Within PBEsol, the band of the O-H stretch of OH bonded to Al and In (one mode per cell) at the reacting site after the step O-H* + AlMe3 → O-AlMe2* + CH4 on amorphous InGaZnO4 with 6.9 OH per nm² (1.2 nm² cell) (remark: one small patch, and a learned potential made the glass; the product may have lower forms) is found to have an average length of the stretching bonds of 0.970 Å.